Calculated properties

Task: estimate the DFT (LDA) result for FeIrPt6 (I4/mmm).
Answer: net magnetic moment μ 0.5 Bohr magnetons per atom

Q: What does DFT-r2SCAN give for Sc4CoAg3 (P4/mmm)?
A: The net magnetic moment μ is 0.1 Bohr magnetons per atom.

Q: What does DFT (LDA) give for WMn2In (P4/mmm)?
A: The net magnetic moment μ is 0.2 Bohr magnetons per atom.

Task: estimate the N12 result for VZrPtS6 (P3m1).
Answer: net magnetic moment μ 0.1 Bohr magnetons per atom

Q: What does DFT-PBEsol give for MnFe2CoNi2 (Pmmm)?
A: The net magnetic moment μ is 1.9 Bohr magnetons per atom.

Task: estimate the DFT-PBEsol result for Ir4Mn (C2/m) (at 4 GPa).
Answer: net magnetic moment μ 0.0 Bohr magnetons per atom

Q: What does r2SCAN+rVV10 give for CaVSe3 (Pnma)?
A: The net magnetic moment μ is 0.2 Bohr magnetons per atom.

Q: What does DFT (LDA) give for Cr6AlSi (P4/mmm) (remark: doubtful)?
A: The net magnetic moment μ is 0.6 Bohr magnetons per atom.

Q: What does DFT-HSE06 give for Ba2LaIrO6 (C2/m) ((001) biaxial strain, ε = +0.5%)?
A: The net magnetic moment μ is 0.2 Bohr magnetons per atom.

Task: estimate the optPBE-vdW result for Fe2Pt3Ni2 (Cm).
Answer: net magnetic moment μ 1.1 Bohr magnetons per atom

Q: What does DFT (LDA) give for Fe6GaTl (P4/mmm) (-0.75% biaxial strain in the (001) plane)?
A: The net magnetic moment μ is 1.7 Bohr magnetons per atom.

Task: estimate the DFT-PBEsol result for D023 MnPd3 (I4/mmm) (-4.5% biaxial strain in the (001) plane, other dimensions held).
Answer: net magnetic moment μ 1.1 Bohr magnetons per atom